r2SCAN meta-GGA gives the Si vacancy in sinoite (N2OSi2) (defect charge of 0) (remark: the vacancy's electrons may be shared out unevenly) a q_Bader(N) for one atom 2.7 Å from the defect center of -2.28 e, a q_Bader(O) for one atom 2.7 Å from the defect center of -1.64 e, a q_Bader(Si) for one atom 2.8 Å from the defect center of 3.11 e, a q_Bader(N) for one atom 2.8 Å from the defect center of -2.29 e, a q_Bader(Si) for one atom 2.9 Å from the defect center of 3.11 e and a q_Bader(O) for one atom 3.0 Å from the defect center of -1.64 e.
r2SCAN with a full core hole gives an O atom (neighbours Ga at 1.85 Å (which has 4 O), In at 2.13 Å (5 O), In at 2.22 Å (6 O)) in InGaZnO4 in the amorphous phase (quenched structure 1 without defects, reorganized into a lower-energy form, spectrum broadened by 1 eV, energy scale aligned using the measured ZnO peak) (remark: not checked against measurements; a learned potential made the glass) an O K-edge absorption cross section at the 1st of 3 peaks of 1.23 Mb, a maximum cross-section σ_max of O K-edge absorption peak 2 of 3 of 0.71 Mb and an O K-edge XANES intensity at the top of peak 3 of 3 (as a cross section) of 0.59 Mb.
RPBE//rev-vdW-DF2 gives the reaction Ti(N(CH3)2)2(NH3)Cl* → Ti(N(CH3)2)2(HCl)(NH2)* on N/Ti-terminated TiN(100) (remark: the top lies below the separated reactants or products) an ETS − EIS, with the adsorbed reactant as initial state of 1.60 eV.
CCSD(T)//ωB97X-D3(BJ) predicts that the gas-phase dissociative ionization e⁻ + SnEtCl2 → SnCl2⁺ + C2H5 + 2 e⁻ (remark: not checked against measurements) has a thermochemical onset at 0 K of 10.86 eV.
r2SCAN+rVV10 predicts that a 6-atom Rh cluster on bare MgO(100) (lowest form found, unreacted with the surface) (remark: this method missed its lab check) has an island binding energy per atom with respect to well-separated adatoms (> 0 if bound) of 2.08 eV, a binding energy of one atom to the rest of the adsorbed cluster, relative to an isolated adatom (positive if bound) of 2.82 eV, an energy per atom above the bulk-metal reference of 2.19 eV, an average binding energy per atom of the supported cluster, free-atom reference (positive = bound) of 3.60 eV, an E_4 + E_2 − EN (adsorbed clusters, N the total number of atoms) of 4.27 eV and an E_3 + E_3 − EN (adsorbed clusters, N the total number of atoms) of 4.68 eV.
scalar-relativistic LDA gives the As + Hg system (two neutral atoms in free space) (zero of energy at infinitely separated atoms, lowest electronic state obtained) (remark: not checked against measurements) a pair interaction energy at an interatomic distance of 2.4 Å of -0.267 eV, a pair interaction energy at an interatomic distance of 2.6 Å of -0.450 eV and a pair interaction energy at an interatomic distance of 2.8 Å of -0.453 eV.
r2SCAN+rVV10 with HSE06 band edges gives a Cr interstitial in wurtzite CdS (chemical potentials referenced to the elemental phases) (remark: a lower state may be missing; not checked against measurements) a formation energy with the Fermi level at midgap of 0.87 eV and a most stable charge state with the Fermi level at midgap of 2 e.
optB88-vdW//r2SCAN+rVV10 predicts that the reaction O-H* + HfCp(OMe)3 → O-Hf(OMe)3* + CpH (HfCp(OMe)3 = (cyclopentadienyl)trimethoxohafnium) on amorphous SiO2 with 4.1 OH/nm² (cell footprint 1.45 nm²) (remark: not checked against measurements; one patch of a glass that a learned potential made; the reference surface relaxed to a lower form; the slab has a lower form) has a reaction energy from the separated reactants to the adsorbed products of -1.92 eV, an energy of the separated products relative to the separated reactants of -1.01 eV and a by-product desorption energy of 0.91 eV.
ωB97X-D3(BJ) gives gaseous dmp⁺ (singlet, rearranged, cation of: 3-dimethylaminopropyl radical) an energy of zero-point vibrations of 4.605 eV.
r2SCAN+rVV10 predicts that a dangling bond on oxygen bridging two aluminum atoms, with hydrogen introduced, near the interface of an amorphous Al2O3 film on a single layer of MoS2 (d_int = 2.1 Å (in a-Al2O3, from interface #2)) (remark: one site in one model; a lower structure may be missing; not checked against measurements) has a passivation reaction energy (negative if exothermic) exchanging atoms with H2 molecules (Fermi level at mid-gap of monolayer MoS2) of -2.11 eV.
r2SCAN meta-GGA predicts that the oxygen vacancy after S addition in the near-interface region of Al2O3 (amorphous) on In2O3(001) (bixbyite) (d_int = 0.1 Å (in a-Al2O3, from interface #1)) (remark: one site in one model; a metastable level in HSE06; the same calculation in HSE06 missed its lab check) has a +2/+1 ionization level above the VBM of bixbyite In2O3 of 1.37 eV and a +1/0 ionization level above the VBM of bixbyite In2O3 of 0.69 eV.
r2SCAN+rVV10 gives (cyclopentadienyl)trimethoxohafnium adsorbed on amorphous MoO3 with an OH density of 4.1 nm⁻², as a model of native Mo oxide (cell footprint 1.46 nm²) (remark: includes a rearrangement of the surface; one patch of a glass that a learned potential made) a shortest distance from the molecule's Hf to the surface's O of 2.20 Å, a shortest distance from the molecule's O to the surface's Mo of 2.08 Å, a maximum Hf-O bond elongation upon adsorption of 13 % and a sum of the Bader net atomic charges over the adsorbed molecule of 0.32 e.